Task: estimate the r²SCAN result for Rh4In3Al (space group P4/mmm).
Answer: reflectance (450 nm) 45 %, reflectance (550 nm) 48 %, reflectance (633 nm) 51 % and reflectance (650 nm) 52 %

Task: estimate the r²SCAN result for TiFe₆Ga (space group Cmmm).
Answer: reflectance (450 nm) 50 %, reflectance (550 nm) 52 %, reflectance (633 nm) 51 % and reflectance (650 nm) 51 %

Task: estimate the r²SCAN result for Ti₄CuZn (space group P4/mmm).
Answer: reflectance (450 nm) 56 %, reflectance (550 nm) 59 %, reflectance (633 nm) 59 % and reflectance (650 nm) 59 %

Q: What does r2SCAN+rVV10 give for La₃SnTe₂ (space group Immm)?
A: The reflectance (450 nm) is 31 %, the reflectance (550 nm) is 36 %, the reflectance (633 nm) is 35 % and the reflectance (650 nm) is 35 %.

Q: What does r²SCAN give for SrIrAl₆ (space group P4/mmm)?
A: The reflectance (450 nm) is 49 %, the reflectance (550 nm) is 47 %, the reflectance (633 nm) is 52 % and the reflectance (650 nm) is 55 %.

Task: estimate the r²SCAN result for SrIrPtGe₂ (space group P4/nmm).
Answer: reflectance (450 nm) 43 %, reflectance (550 nm) 58 %, reflectance (633 nm) 58 % and reflectance (650 nm) 59 %

Task: estimate the r²SCAN result for Cr₂Ni₉Zn (space group P4/mmm).
Answer: reflectance (450 nm) 64 %, reflectance (550 nm) 70 %, reflectance (633 nm) 72 % and reflectance (650 nm) 72 %

Task: estimate the r²SCAN result for Sc₂HfCu₄Si₄ (space group Immm).
Answer: reflectance (450 nm) 49 %, reflectance (550 nm) 51 %, reflectance (633 nm) 47 % and reflectance (650 nm) 46 %

Task: estimate the r²SCAN result for Ta₈Co (space group I4/mmm).
Answer: reflectance (450 nm) 54 %, reflectance (550 nm) 58 %, reflectance (633 nm) 61 % and reflectance (650 nm) 61 %

Task: estimate the r²SCAN result for CuAl (space group P2₁3).
Answer: reflectance (450 nm) 75 %, reflectance (550 nm) 77 %, reflectance (633 nm) 76 % and reflectance (650 nm) 75 %

Q: What does r²SCAN give for HfZrBiAs (space group P-6m2)?
A: The reflectance (450 nm) is 50 %, the reflectance (550 nm) is 44 %, the reflectance (633 nm) is 45 % and the reflectance (650 nm) is 44 %.

Task: estimate the r²SCAN result for HfRh3 (space group Pm-3m).
Answer: reflectance (450 nm) 54 %, reflectance (550 nm) 49 %, reflectance (633 nm) 69 % and reflectance (650 nm) 70 %

Q: What does r²SCAN give for MgRh4B4 (space group P42/nmc)?
A: The reflectance (450 nm) is 50 %, the reflectance (550 nm) is 52 %, the reflectance (633 nm) is 52 % and the reflectance (650 nm) is 51 %.

Task: estimate the r²SCAN result for Zr₄NiGa (space group I422).
Answer: reflectance (450 nm) 56 %, reflectance (550 nm) 56 %, reflectance (633 nm) 57 % and reflectance (650 nm) 58 %

Q: What does r²SCAN give for V₂N (space group Pbcn)?
A: The reflectance (450 nm) is 55 %, the reflectance (550 nm) is 58 %, the reflectance (633 nm) is 59 % and the reflectance (650 nm) is 59 %.

Q: What does r²SCAN give for Ni₂PdGe₄ (space group R-3m)?
A: The reflectance (450 nm) is 58 %, the reflectance (550 nm) is 54 %, the reflectance (633 nm) is 56 % and the reflectance (650 nm) is 57 %.

Task: estimate the r²SCAN result for ScMg₂Cu₃ (space group P4/mmm).
Answer: reflectance (450 nm) 47 %, reflectance (550 nm) 68 %, reflectance (633 nm) 72 % and reflectance (650 nm) 73 %

Task: estimate the r²SCAN result for MnCuAl₂ (space group P4/mmm).
Answer: reflectance (450 nm) 60 %, reflectance (550 nm) 57 %, reflectance (633 nm) 57 % and reflectance (650 nm) 57 %

Q: What does r²SCAN give for Ti₃CrAl₂ (space group Cmmm)?
A: The reflectance (450 nm) is 56 %, the reflectance (550 nm) is 59 %, the reflectance (633 nm) is 58 % and the reflectance (650 nm) is 59 %.

Task: estimate the r²SCAN result for SmRhSn (space group P-62m).
Answer: reflectance (450 nm) 47 %, reflectance (550 nm) 52 %, reflectance (633 nm) 49 % and reflectance (650 nm) 48 %

Task: estimate the r²SCAN result for Ti₃GaC (space group Cmcm).
Answer: reflectance (450 nm) 45 %, reflectance (550 nm) 48 %, reflectance (633 nm) 49 % and reflectance (650 nm) 49 %

Task: estimate the r²SCAN result for Sc₃Au₂Zn₉ (space group Immm).
Answer: reflectance (450 nm) 47 %, reflectance (550 nm) 56 %, reflectance (633 nm) 66 % and reflectance (650 nm) 68 %

Q: What does r²SCAN give for MgSn₃ (space group I4/mmm)?
A: The reflectance (450 nm) is 85 %, the reflectance (550 nm) is 85 %, the reflectance (633 nm) is 84 % and the reflectance (650 nm) is 84 %.

Q: What does r²SCAN give for Ti₅CuBi₃ (space group P6₃/mcm)?
A: The reflectance (450 nm) is 40 %, the reflectance (550 nm) is 48 %, the reflectance (633 nm) is 50 % and the reflectance (650 nm) is 50 %.

Q: What does r²SCAN give for Ca₄In₅Sn₂ (space group P2/m)?
A: The reflectance (450 nm) is 62 %, the reflectance (550 nm) is 66 %, the reflectance (633 nm) is 68 % and the reflectance (650 nm) is 69 %.

Task: estimate the r²SCAN result for Ca₄Ag₂Au₅ (space group P2/m).
Answer: reflectance (450 nm) 52 %, reflectance (550 nm) 57 %, reflectance (633 nm) 56 % and reflectance (650 nm) 56 %

Task: estimate the r²SCAN result for Mg₃Ni₂AuIn₃ (space group P-62m).
Answer: reflectance (450 nm) 65 %, reflectance (550 nm) 57 %, reflectance (633 nm) 57 % and reflectance (650 nm) 57 %

Task: estimate the r²SCAN result for CaNiRuAs₂ (space group I-4m2).
Answer: reflectance (450 nm) 41 %, reflectance (550 nm) 48 %, reflectance (633 nm) 51 % and reflectance (650 nm) 51 %

Q: What does r²SCAN give for Cu₅Sn₂S₇ (space group C2)?
A: The reflectance (450 nm) is 20 %, the reflectance (550 nm) is 25 %, the reflectance (633 nm) is 25 % and the reflectance (650 nm) is 25 %.

Q: What does r²SCAN give for Cu5AuZn7 (space group Imm2)?
A: The reflectance (450 nm) is 74 %, the reflectance (550 nm) is 73 %, the reflectance (633 nm) is 74 % and the reflectance (650 nm) is 74 %.

Q: What does r²SCAN give for Li4CdAl3 (space group P-4m2)?
A: The reflectance (450 nm) is 61 %, the reflectance (550 nm) is 53 %, the reflectance (633 nm) is 50 % and the reflectance (650 nm) is 48 %.

Task: estimate the r²SCAN result for BaMg₃Ni (space group Pm-3m).
Answer: reflectance (450 nm) 53 %, reflectance (550 nm) 50 %, reflectance (633 nm) 47 % and reflectance (650 nm) 45 %